Simulation summary

crystal  space group  system  theory  remark  result  experiment
DyAl2PBr6  P2/c  -  r2SCAN+rVV10  4f levels left out  computed band gap 3.28 eV  -
MgMnScO4  R3m  -  r2SCAN+U  -  energy of formation -2.98 eV per atom  -
Ga$_3$P$_2$Rh  P6$_3$/mmc, hexagonal  -  r2SCAN+rVV10  -  energy of formation -0.22 eV per atom  -
BCoTe$_3$  C2/m, monoclinic  -  r2SCAN+rVV10  -  density 6.80 g/cm³; energy above competing phases 81 meV/atom; cohesive energy 3.80 eV/atom; states at Fermi level 0.33 per eV per atom  -
Cu$_3$Ga$_3$In$_2$P$_2$S$_6$  I-43m, cubic  -  r2SCAN+rVV10  -  volume 20.1 Å³ per atom  -
B$_2$Ba$_3$Se$_6$  R-3c, rhombohedral  -  HSE06  -  computed band gap 3.39 eV  -
VSe  R-3m  double counting: following, bands: r2scan, kelvin: 600  r2SCAN+DMFT at 600 K, paramagnetic  -  gap of the paramagnet by DMFT 1.3 eV; paramagnet's largest lasting local moment along one axis by DMFT 2.93 μB; largest instantaneous local moment along one axis by DMFT 3.04 μB  -
FeScTaO5  P4/nmm  -  r2SCAN+U  -  net moment 0.00 μB per atom  -
NiCuSi2  P-3m1  -  r²SCAN  -  computed band gap 0.00 eV  -
anti-Ruddlesden–Popper Ca4As2O  I4/mmm  (110) surface  r2SCAN+rVV10  -  surface energy 0.93 J/m²  -
Sn5Si  Imm2  -  r²SCAN  -  computed band gap 0.00 eV  -
MnFe2O4  P4122  -  r2SCAN+U  -  density 4.99 g/cm³  MnFe2O4 (spinel, Fd-3m): density 5 g/cm³ (X-ray density)